Computed values

At the PBEsol + Kubo-Greenwood level, randomly located fluorine interstitial defects (F_i) in CuAl2 (I4/mcm) (defect-to-lattice-site ratio 6.2:100, frozen ions, orientationally averaged) (remark: not checked against measurements) shows a residual resistivity ρ_0 of 20.6 uOhm cm and a residual electrical resistivity normalized by defect concentration of 3.3 μΩ cm per % of sites.
According to PBEsol + Kubo-Greenwood, randomly located carbon interstitial defects (C_i) in Al3Ti (I4/mmm) (tetragonal D022, 6.2 defects for every 100 host lattice sites, static atoms, orientationally averaged) (remark: not checked against measurements; the extrapolation to zero broadening is over 20% unsure) has a residual resistivity ρ_0 of 60.2 uOhm cm and a residual electrical resistivity normalized by defect concentration of 9.6 μΩ cm per % of sites.
According to PBEsol + Kubo-Greenwood, randomly distributed Zr_Al substitutional defects in NiAl (Pm-3m) (concentration 6% on the aluminum sublattice, 2.8 per 100 sites overall, frozen ions, orientationally averaged) has a residual resistivity ρ_0 of 25.3 uOhm cm and a residual electrical resistivity normalized by defect concentration of 8.9 μΩ cm per % of sites.
At the PBEsol + Kubo-Greenwood level, randomly located carbon interstitial defects (C_i) in CoSi (P213) (12.0 defects per 100 lattice sites, initialized ferromagnetically, no phonons, orientationally averaged, Mott two-current model without spin mixing) (remark: not checked against measurements; spin mixing could raise it; unreliable and perhaps mostly an artifact, as the method gives even the perfect crystal a sizable resistivity; the host has few or slow carriers, so it may be off severalfold; the interstitials may not be on their most stable site; another site could change it twofold or more; the lattice partly rebuilt itself on relaxing; a cell changed shape, which a film might not allow; not fully relaxed) shows a residual resistivity ρ_0 of 316 uOhm cm and a residual electrical resistivity normalized by defect concentration of 26 μΩ cm per % of sites.